low-density a-InGaZnO4 (ρ = 4.75 g/cm³), O atom (bonded to 1 In, 1 Ga and 1 Zn at 1.85 to 2.04 Å), pristine, quenched model 4 by r2SCAN with semicore states (remark: such values missed their lab check; a learned potential made the glass) → ¹⁷O C_Q 3.21 MHz
amorphous Si3N4 with 4.3 NH2 and 4.3 NH per nm², etch step (*N)3Si(NH2) + HF(g) + H2O(g) → (*N)3SiF + H2O(g) + NH3(g) (HF replacing NH2, with H2O as the proton's relay), at the Si that starts bonded to N at 1.73, N at 1.73, N at 1.79 and N at 1.79 Å, whose 1.73 Å bond breaks, 1.16 nm² cell by HSE06-D3(BJ)//r2SCAN+rVV10 (remark: not checked against measurements; one patch of a glass that a learned potential made; one site of one small amorphous model; the surface is metastable, as it has a lower form) → co-adsorption energy of the two reactant molecules (negative if bound) -1.69 eV
Al adatom on CuAl(11-1) (C2/m phase, Al-terminated), top atoms rearranged to the lowest-energy geometry found in the as-cut cell, unit cell with β = 125° by r2SCAN + transition-state theory with r2SCAN vibrations (remark: this method missed its lab check on pure metals' adatoms; another, rearranged cut of this plane is lower; this form of the face wouldn't be stable in equilibrium) → log10 of the [1-10]-direction defect diffusion coefficient in cm²/s at 300 °C -8.5
Ge, substitutional N (N_Ge), at the measured lattice, charge 0, spin 1/2, about C3v symmetry, nucleus: N with 4 Ge at 2.10 to 2.13 Å, part of the defect, 2.12 Å from the atom with the most spin by r2SCAN on HSE06 geometries (remark: probably depends on the cell's size; sensitive to the k-mesh) → C_Q(¹⁴N) 0.20 MHz, Voronoi atomic spin population ρ 0.076 electrons
(100)-oriented Si substrate (2×1, every dimer atom bonded to one H) relative to an amorphous SiO2 substrate (4.1 OH/nm²), initial uptake of HfCl4 after the inhibitor (dimethylamino)trimethylsilane (100 Pa; a full layer wherever it stays), precursor gas at 10 Pa by transition-state theory on HSE06-D3(BJ)//r2SCAN+rVV10 (no better than guessing on published processes) (remark: r2SCAN+rVV10 missed its lab check on sticking probabilities; first steps on ideal surfaces, not a film's selectivity; one patch of a glass that a learned potential made; the limits are for a further step that takes 1 s or no time; the slab has a lower form; this approach missed its lab check on selectivity; uptake on SiO2 may be too high) → lower bound on log10 of the uptake rate on hydrogen-terminated silicon relative to SiO2 at 150 °C -2.6, lower bound on log10 of the uptake rate on hydrogen-terminated silicon relative to SiO2 at 250 °C -1.9, high end of the range of log10(rate of uptake on Si with H termination / rate on SiO2) at 150 °C 3.2, high end of the range of log10(rate of uptake on Si with H termination / rate on SiO2) at 250 °C 2.7
monoclinic HfO2 [P21/c, No. 14], O-site As (As_O), threefold-coordinated O site, charge state -1, As displaced off-site on relaxation, free-carrier scattering neglected, defect concentration 1×10²⁰ cm⁻³ by PBEsol (partly with r2SCAN force constants) + T-matrix and Boltzmann transport (remark: the same calculation in r2SCAN missed its lab check on dopants that give free carriers; the host's anharmonic force constants fit less well than usual) → mean rate of pure mass-difference scattering of phonons by defects at 1.5 THz 0.19 ns⁻¹, mean rate of pure mass-difference scattering of phonons by defects at 2 THz 0.82 ns⁻¹, mean rate of pure mass-difference scattering of phonons by defects at 3 THz 21 ns⁻¹, mean rate of pure mass-difference scattering of phonons by defects at 4 THz 13 ns⁻¹, mean rate of pure mass-difference scattering of phonons by defects at 6 THz 26 ns⁻¹, mean rate of pure mass-difference scattering of phonons by defects at 8 THz 45 ns⁻¹
chlorine substituting for oxygen in amorphous indium gallium zinc oxide (In:Ga:Zn = 5:1:3), charge +1, as a chloride ion, with Cl bonded to Zn at 2.48 Å, In at 2.51 Å, In at 2.55 Å by DFT (r2SCAN) (remark: a learned potential made the glass) → highest harmonic vibrational frequency of the defect atoms (host fixed) 292 cm^-1, net charge on that Cl (Bader partitioning) -0.63 e
T-phase (P42/nmc) Hf0.5Zr0.5O2 (112) film with 8 layers of metal ions and vacuum on both sides, 3.6 × 3.6 × 5.2 Å cell setting, Hf/Zr ordered in alternate layers, 1 O removed per 37 Å² of each surface and 2 F added per atom removed by one-shot HSE06 on r2SCAN+rVV10 orbitals and geometries (remark: not checked against measurements) → bulk energy difference ΔE, parent phase minus monoclinic (P21/c) phase 125.9 meV per cation
gaseous SnF4(CO), name: carbonyltetrafluorotin by ωB97M-V//ωB97X-D3(BJ) → proportion of F 2p character in the vertically ionised molecular orbital 65 %, proportion of C 2s character in the vertically ionised molecular orbital 20 %, proportion of C 2p character in the vertically ionised molecular orbital 10 %, RMS radius of the orbital vacated by vertical ionization 2.0 Å
SiO2/Si3N4, Si atom (bonded to 4 N at 1.66 to 1.74 Å; 3.1 Å from the defect's centre; 6.8 Å into the amorphous Si3N4 from the interface) at an N vacancy (charge -3; 4.6 Å into the amorphous Si3N4 from the interface) in a stack by PBEsol ΔSCF on HSE06 geometries (remark: atoms' shifts narrowly missed their lab check; one small model of the interface; atoms move off their sites; the frozen core made Si's shifts 12% too large in test molecules) → Si 2p XPS peak shift toward higher binding energy from the average position inside the amorphous Si3N4 before the defect is introduced -2.31 eV, Si 2p ΔBE (initial-state part, ref. mean BE inside a-Si3N4 without the defect) -2.29 eV, final-state contribution to the Si 2p core-level shift relative to the mean line inside defect-free amorphous Si3N4 -0.02 eV
amorphous Ta2O5 with 4.7 OH/nm², reaction BuPO3H2 → O2P(OH)Bu* + H* (by O-H scission; BuPO3H2 = butylphosphonic acid), simulation cell cross-section 1.27 nm² by HSE06-D3(BJ)//r2SCAN+rVV10 (remark: r2SCAN+rVV10 missed its lab check on barriers; one patch of a glass that a learned potential made; the slab has a lower form) → reaction barrier from the adsorbed state 0.27 eV, E_TS relative to the separated reactants -2.01 eV
gadolinium-doped zinc blende Al0.67Sc0.33N, 8.33 at.% on the cation sublattice, no applied stress, one SQS realization with cell contents Al28Sc16Gd4N48 by HSE06 on r2SCAN+rVV10 geometries (remark: this method missed its lab check; 4f levels left out) → theoretical band-gap energy (counting any defect levels) 3.62 eV
amorphous SiO2 with 4.1 OH per nm², Mo atom (in a molecule with no bond to the surface; bonded to 12 C) of intact adsorbed Mo(C6H6)2, coverage 0.69 per nm² by r2SCAN on r2SCAN+rVV10 geometries (remark: one small patch, and a learned potential made the glass; the surface is metastable, as it has a lower form) → Mo Bader charge (ground state) 0.93 e, Q_Bader of Mo (final state, incl. core-hole charge) 0.77 e, Bader electrons gained by the adsorbate upon core-hole creation (overestimates the charge transfer) 0.08
otherwise clean Si(001)-2×1 with one Ge atom in the nearest like top site not bonded to the site, reaction SiH3* → SiH2* + H* (decomposition of an adsorbed fragment; the group's H moves to a surface Si atom that is three or more bonds from its site, and its Si atom bonds to a surface Ge atom that is two bonds from its site) at the two atoms of one dimer (Si-SiH3 and Si-H), periodic surface cell, 2.36 nm² by r2SCAN+rVV10 → H-Si internuclear distance across the new bond in the optimized product structure 1.49 Å, Si-Ge internuclear distance across the new bond in the optimized product structure 2.45 Å
isolated system of one neutral yttrium atom and one neutral iridium atom, lowest state found, E(AB) − E(A) − E(B) by scalar-relativistic LDA (remark: not checked against measurements; lacks spin-orbit coupling, which matters here) → V(r = 1.8 Å) -4.941 eV, V(r = 2 Å) -7.443 eV
bare Mo(110), reaction MoO2(acac)2 → C10H13MoO6* + H* (by C-H scission; MoO2(acac)2 = bis(acetylacetonato)dioxomolybdenum) at a full inhibitor layer of (dimethylamino)trimethylsilane (bound by SiMe3(NMe2) → SiC5H14N* + ½ H2; 2.0 per nm²), 1.54 nm² cell, gas at 10 Pa by transition-state theory on optB88-vdW//r2SCAN+rVV10 (remark: not checked against measurements; a higher saddle may lie on the way; an unconfirmed saddle; the inhibitors move aside, over an unknown barrier; with estimated vibrations) → Arrhenius activation energy at 250 °C, relative to the adsorbed state 0.45 eV, log10 of the forward rate constant from the adsorbed state (s⁻¹) at 250 °C 8.8, log10 of the reverse rate constant in s⁻¹ at 250 °C -5.8, log10 of the probability of reaction per gas-surface collision at 250 °C 0.0